Calculated properties

the Σ99 (771)[1-10] symmetric tilt grain boundary in rock-salt MgO by r2SCAN (remark: from thin grains and few k-points, so it can be tenths of an eV off; a lower structure may exist; may depend on the cell's size) => highest occupied eigenvalue relative to the bulk VBM 0.53 eV, energy of the lowest empty state relative to the bulk conduction-band edge -0.48 eV
near-interface Ga dangling bond backed by three N, SiO2 on the polar faces of Al0.25Ga0.75N, 0.6 Å into the Al0.25Ga0.75N from interface 1, the metal face, (0001), of Al0.25Ga0.75N against SiO2, total charge 0, reaction: among the atoms of Ga-Cl + H2O, a step that breaks Al-Cl and forms Al-O by HISS (remark: one path at one site in one model; the reactants have a lower arrangement; not checked against measurements) => ΔE_rxn -1.64 eV
wurtzite GaN in P63mc, B on Ga's site next to Sc on Ga's site, charge +1, Cs symmetry by RPBE at r2SCAN's lattice => mean B–N distance (defect B to 3 N neighbours) 1.515 Å
(101) surface of α-cristobalite SiO2 with 4.9 Q³ silanols/nm², band of the bend of OH bonded to Si (mixed with the Si-O stretch of OH bonded to Si; the 3rd highest in wavenumber of 3 such; 2 modes per cell) at the reacting site after the step O-H* + Si(nPr)(OMe)3 → O-Si(OMe)3* + C3H8, slab model with a cell area of 1.6 nm² by r2SCAN+rVV10 (remark: the product may have lower forms) => proportion of the band due to the named motion 45 %
ZnF2(110) with a single ZnF2 unit added, ligand transfer F* + TiCl4 → Cl* + TiFCl3, which hands Cl to the added Zn atom (originally bonded to 5 F), in-plane supercell area: 1.65 nm2 by rev-vdW-DF2//r2SCAN+rVV10 (remark: not checked against measurements) => relative energy of the most stable bound configuration found, referenced to the separated reactants -1.63 eV
RhSi in Pnma, silver atom occupying a silicon lattice site (Ag_Si), chemical-potential range limited by precipitation of the pure elements or by vacancies forming spontaneously, without other compounds as competing phases by optB86b-vdW on r2SCAN geometries (remark: not checked against measurements) => solution energy of Ag under Rh-rich conditions, relative to bulk Ag 1.70 eV, solution energy of Ag under Si-rich conditions, relative to bulk Ag 3.27 eV
solid Y(C11H24N3)(C5H5)2 (C11H24N3 has SMILES CC(C)[N-]C(=NC(C)(C)C)NC(C)C), molecular crystal, space group Pbca, 8 formula units per primitive cell, hypothetical packing copied from the Er analogue by rev-vdW-DF2 => calculated density 1.315 g cm⁻³, minimum cell length 10.911 Å, median(a, b, c) 14.892 Å, largest of the lattice parameters a, b and c 25.959 Å
Ir in Fm-3m, solute Si on the (111) surface, unreconstructed, with the B step (close-packed, with a triangular microfacet), on the vicinal (332) surface with terraces 12.5 Å wide, one Si per 8.1 Å of step, relative to Si in place of a top-layer Ir atom in the terrace's middle by r2SCAN+rVV10 on rescaled PBEsol geometries (remark: not checked against measurements) => site energy for substitution of a step-edge Ir atom -0.88 eV, energy of the adatom site at the step, with the extra Ir atom at its bulk chemical potential -0.78 eV, terrace adatom site energy E_site (bulk reference for the extra host Ir atom) -0.14 eV
interfacial In dangling bond backed by two P and one O, with F added, in HfO2 on In-terminated InP(001), in InP, 1.0 Å from the lower cation-terminated InP(001)/HfO2 interface (no. 2) by HISS (remark: one site in one model; the carrier is trapped on other atoms nearby; the site was built around H, so may be tight; a lower structure may be missing; not checked against measurements) => energy released on binding a free F atom, with the defect in charge state 0 both before and after 5.12 eV
RuAl in Pm-3m, V migration by the vacancy mechanism, starting from V on Ru's site and a vacancy of Ru, whose lowest pair has V moved to Al's site, rich limits set by the pure elements or spontaneous vacancies, ignoring other compounds by optB86b-vdW on r2SCAN geometries (remark: the same calculation in r2SCAN missed its lab check; an upper bound; diffusion in real samples may be far faster) => activation energy of diffusion with equilibrium vacancies, Ru-rich 3.26 eV, activation energy of diffusion with equilibrium vacancies, Al-rich 2.00 eV
gaseous AlH(SiH3), name: hydrido(silyl)aluminium by binary-encounter-Bethe (BEB) theory on G0W0 levels//ωB97X-D3(BJ) (remark: not checked against measurements) => total ionization cross section at an incident electron energy of 8 eV 0.0623 Å², total ionization cross section at an incident electron energy of 10 eV 0.519 Å², total ionization cross section at an incident electron energy of 12 eV 1.27 Å², total ionization cross section at an incident electron energy of 15 eV 2.95 Å², total ionization cross section at an incident electron energy of 20 eV 5.49 Å², total ionization cross section at an incident electron energy of 30 eV 8.24 Å²
the gas-phase dissociative ionization e⁻ + TeH(NMe2) → TeH + NMe2⁺ (rearranged) + 2 e⁻ by ωB97M-V//ωB97X-D3(BJ) (remark: not checked against measurements) => thermodynamic energy threshold E_thr at 0 K 7.37 eV
amorphous phase of TiSi2O6, one He atom, at rest in the lowest-energy site of one cell, centered 2.98 Å from the nearest atom of the pristine glass, shortest contact He–O 2.98 Å by r2SCAN+rVV10 (remark: a learned potential made the glass) => highest harmonic frequency from the guest-only partial Hessian 120 cm⁻¹
gaseous SiMe2(vinyl), name: dimethyl(vinyl)silicon by binary-encounter-Bethe (BEB) theory on Hartree-Fock orbitals with an ωB97M-V threshold (remark: this method missed its lab check) => maximum of the total ionization cross section σ_ion(E) for electron collisions 14.3 Å²
Ru/o-ZrO2/Ru stack in short circuit ((111)-oriented Pca2_1 film, (0001)-oriented metal), 6 cation planes thick, hcp Ru strained to fit the film, abrupt single-domain model, polarization counted from cubic fluorite, with 1/2 O removed and 1/2 F added for each outermost cation at its top interface, polarized away from the top interface by PBEsol on r2SCAN+rVV10 geometries (remark: not checked against measurements) => ΔΦBn (top interface, vs. stoichiometric interface) -0.21 eV
amorphous indium gallium zinc oxide with an atomic ratio of In:Ga:Zn = 1:4:1, O atom (bonded to 1 In and 2 Ga at 1.83 to 2.21 Å), quenched structure 4, no defects by HSE06 on r2SCAN geometries (remark: such values missed their lab check; a learned potential made the glass) => ¹⁷O quadrupole coupling C_Q (eQV_zz/h) 5.67 MHz
fluorinated monoclinic HfO2(001), with 7.6 bridging F per nm², surface Hf atom (bonded to 4 O and 2 F, and to N of the adsorbate; 1.0 Å below the adsorbate-free surface's top heavy atom) beside intact adsorbed HNMe2, coverage 0.95 per nm² by r2SCAN ΔSCF on r2SCAN+rVV10 geometries (remark: its lab check passed, but had no case like this; one of several forms of this termination; the surface is metastable, as it has a lower form; less sure for a transition metal in a compound) => Hf 4f7/2 relative binding energy (substrate line set to zero) -0.02 eV, initial-state component of the Hf 4f7/2 binding energy shift with respect to the substrate line -0.27 eV, final-state component of the Hf 4f7/2 CLS (referenced to the substrate line) 0.25 eV
polar orthorhombic (Pca21) Hf0.75Zr0.25O2 with Si on 3.12% of the cation sites, zero external stress, random alloy modelled by one Hf23Zr8SiO64 SQS by r2SCAN+rVV10 (remark: not checked against measurements) => mean optical dielectric constant 4.77
thermal ALD of MoSi2 on Mo/Si-terminated tetragonal MoSi2(110) from Mo((CH3)3CN)2(N(CH3)2)2, then SiH4, then H2, doses: 10 Pa for 2 s then 100 Pa for 10 s then 100 Pa for 10 s, with 5 s purges by a mean-field microkinetic model on optB88-vdW//rev-vdW-DF2 (worse than guessing on published processes) (remark: this model missed its lab check; growth from the precursor alone may be false; the model has no sink for the precursor's carbon, so any that stays limits growth; saturation is unsure, as dense layers rebuild the surface; self-limited growth, with solid Si3N4 favoured) => net Mo growth per cycle at 400 °C 0.30 atoms/nm², net Si growth per cycle at 400 °C 0.59 atoms/nm²
amorphous In-Zn-O with In:Zn = 1:5, O atom (bonded to 4 Zn; 2.75 Å from the defect) at an O vacancy with one H 2.7 Å away (charge -1; as H on metal; the missing O was bonded to 4 Zn; the metals nearest to the vacant site are Zn at 1.6 Å, Zn at 1.7 Å, Zn at 1.7 Å, Zn at 2.8 Å and Zn at 3.1 Å) by HSE06 on r2SCAN geometries (remark: such values missed their lab check; a learned potential made the glass; metals trap two of the electrons, and in HSE06 such forms are almost never as stable as charge +1; the sign means little, as η is near 1) => ¹⁷O quadrupole coupling C_Q (eQV_zz/h) 1.03 MHz
short-circuited TiN(111)/Pca2_1-Hf0.5Zr0.5O2(001)/TiN(111) heterostructure with each electrode terminated by its N plane, ordered-alloy film of 8 cation layers, rocksalt TiN strained to the film lattice, monodomain with sharp interfaces, P relative to cubic fluorite, 1/2 H added per outermost cation at the top interface, P directed toward the top electrode by r2SCAN+rVV10 (remark: not checked against measurements; an electrode reconstructed; an electrode reconstructed in the reference capacitor) => ΔΦBn (top interface, vs. stoichiometric interface) -0.33 eV
ruthenium (0001) bearing a complete H adlayer in the fcc positions, N atom (in C16H40N4Ta, which has no bond to the surface; bonded to H, 2 C and Ta) of reacted Ta(NtBu)(NEt2)3 (turned into C16H40N4Ta (with H from the slab, with no bond to the surface)), adsorbate coverage of 0.63 per nm² by r2SCAN ΔSCF on r2SCAN+rVV10 geometries (remark: not checked against measurements; other products may be lower; the hole is probably overscreened in this small cell) => core-level N 1s binding-energy shift (relative to N bonded to 2 C and Ta in gaseous Ta(NtBu)(NEt2)3, after adding the adsorbate-free surface's work function) 2.99 eV, final-state (screening) part of the N 1s shift (relative to N bonded to 2 C and Ta in gaseous Ta(NtBu)(NEt2)3, after adding the adsorbate-free surface's work function) -1.00 eV
AlN:Zn,W (12.5 and 4.17 cat%, respectively), layered hexagonal structure with the layers fixed flat, zero external stress, random alloy modelled by one Al40Zn6W2N48 SQS by PBEsol (remark: not checked against measurements) => ΔE relative to wurtzite 158.8 meV per formula unit
unsupported (0001) nanosheet of 6 cation layers taken from the wurtzite polymorph of ZnO (P6_3mc), 2×2 supercell, 4 Cl⁻ adsorbed on the positive surface and as many H⁺ on the negative surface per 36 Å² cell by r2SCAN+rVV10 (remark: the same calculation in HSE06 missed its lab check; some molecules are loosely bound and turn easily; sensitive to the arrangement of H; the k-mesh can miss a band edge) => ionization energy (IE) from the bulk VBM at the face with positive polarization charge 7.34 eV, E_vac − E_VBM(bulk) at the negative polar surface 4.20 eV